Crystal & Space group & System & Theory & Remark & Result \\
\hline
LaBi$_{2}$O$_{4}$Cl & P4/mmm & +1% biaxial strain in the (001) plane & PBEsol+D3(BJ)-ATM & - & effective mass of electrons 0.26 mₑ \\
In$_{3}$GaAl$_{2}$N$_{6}$ & P1 & - & r²SCAN & - & energy relative to the Pm ordering with 50% unlike pairs -0.530 meV per atom \\
NiSeO$_{3}$ (nickel selenite) & Pnma & -4.5% biaxial strain in the (001) plane & B1WC & not the ground state & calculated electronic band gap 3.3 eV \\
Mn$_{7}$Ni$_{3}$ & C2/m & - & SevenNet-l3i5 (machine-learned potential) & not the ground state; without LO-TO splitting & highest Γ-point phonon frequency 302 cm⁻¹ \\
La2RuFeSi4 & Amm2 & - & N12 & - & enthalpy of formation -0.9 eV/atom \\
Na4TiVF10 & C2/m & - & GGA-PBEsol & - & density ρ 2.875 g/cm^3; average nearest-neighbour interatomic distance 2.035 Å; unit-cell parameter a 6.673 Å; unit cell dimension b 10.53 Å; unit cell dimension c 6.676 Å; cell angle beta (conventional cell) 110.4 deg \\
rock-salt YSe & Fm-3m & +1.6% uniaxial strain along [001] & r²SCAN & - & N(E) within ~0.2 eV of E$_{F}$ 0.497 states/eV per atom; avg. Fermi velocity v$_{F}$ 8.376 10⁵ m/s; strain energy 3.463 meV per atom; stress along the uniaxial loading direction (positive for tension) 2.856 GPa \\
Hf2ScN & P63/mmc & -1.5% biaxial strain in the (10-10) plane & r²SCAN & - & calculated electronic band gap 0.0 eV \\